Within DFT (PBEsol), trigonal Ba3Bi2MnO9 (P-3m1) is found to have an energy of formation of -2.00 eV/atom. Within DFT (r2SCAN), Cu8Ga (I4/mmm) (+1% uniaxial strain along [001]) is found to have a mean transverse strain of -0.416 %. Within HSE03, cubic Cu3Fe4O12Y (Im-3) (parallel spins) is found to have a largest spin moment on one atom of 1.071 μB. Within DFT (PBEsol), monoclinic Gd2Mn2O7 (C2/m) is found to have a mean distance from the Mn site to its 4 nearest neighbours of 1.765 Å. CaCoGe (P4/nmm) was studied in SevenNet-l3i5 (machine-learned potential) (remark: doubtful: it relaxed to a cell whose proportions differ from the given one's by over 8%), where its shear modulus (Hill average) equals 19.09 GPa, its Young's modulus (Hill average) equals 46.52 GPa, its elastic constant C11 equals 98.87 GPa, its elastic constant C12 equals 30.38 GPa, its elastic constant C13 equals 17.78 GPa and its elastic constant C33 equals 16.66 GPa. hexagonal Al2HfO6Sr (P-6m2) was studied in DFT (r2SCAN), where its calculated band gap equals 0.00 eV. Within PBEsol+U, DyAuPd4 (F-43m) is found to have a calculated band gap of 0.00 eV. monoclinic Cd6STe5 (C2/m) was studied in BEEF-vdW, where its density of states within about 0.4 eV of the Fermi level equals 0.364 states/eV per atom. tetragonal Ge2RuTa2 (P4/mbm) (lattice parameters set to Hf2RuGe2 values) was studied in DFT (r2SCAN), where its density of states within about 0.2 eV of the Fermi level equals 0.359 states/eV per atom, its shear modulus (Hill average) equals 78.38 GPa, its Young's modulus (Hill average) equals 199.8 GPa, its elastic constant C11 equals 256.9 GPa, its elastic constant C12 equals 83.43 GPa and its elastic constant C13 equals 110.3 GPa. Within AM05, trigonal Ni3Sr2 (P-3m1) is found to have a density of states within about 0.2 eV of the Fermi level of 0.881 states/eV per atom. tetragonal O4TaY (P-4m2) was studied in DFT (PBEsol) (remark: doubtful), where its mean electron mass equals 0.65 m_e. Within WC, SrSnZr2O6 (R3) (at 4 GPa) is found to have a calculated band gap of 2.62 eV. Within DFT (PBEsol), orthorhombic Ca2O5Ti2 (Pmmm) (remark: doubtful: it relaxed to a cell whose proportions differ from the given one's by over 8%) is found to have a density of states within about 0.2 eV of the Fermi level of 0.330 states/eV per atom. monoclinic F8Ga2Hf (C2/m) was studied in evGW@r²SCAN, where its calculated band gap equals 8.34 eV. InSbO4 (Cmmm) was studied in hybrid DFT (HSE06), where its calculated band gap equals 2.42 eV. Pb2Mg6Se4Te3S (Fmm2) (-3% biaxial strain in the (001) plane) was studied in PBEsol+D3(BJ) (remark: doubtful), where its hole mass (harmonic mean over directions) equals 0.819 m_e. Within DFT (PBEsol), tetragonal Au8ScTa (P4/m) is found to have a density of states within about 0.2 eV of the Fermi level of 0.328 states/eV per atom. Within r²SCAN+D3(BJ), triclinic C4H6Cl10Si4 (P-1) (under an applied pressure of 4 GPa) is found to have a hole mass (harmonic mean over directions) of 1.671 m_e. tetragonal CdPb3Se4 (P4/mmm) (P4mm site ordering) was studied in DFT (r2SCAN), where its energy relative to the P4/mmm order equals 0.001 meV/atom. Ti4Ta4TeSe3 (I4mm) was studied in BEEF-vdW, where its energy of formation equals -0.64 eV/atom. Within HISS, monoclinic AgAu4Hf (C2/m) is found to have a density of states within about 0.2 eV of the Fermi level of 0.347 states/eV per atom. triclinic In2O11Si4 (P-1) was studied in HSE06+D3, where its mean electron mass equals 0.60 m_e. Within DFT (PBEsol), monoclinic BaIn8Ir2Rh4Sr (P2/m) is found to have an energy of formation of -0.31 eV/atom. Within PET-OMat-S (machine-learned potential), monoclinic Co2Fe3Mn2Pt (C2/m) is found to have a bulk modulus of 152 GPa.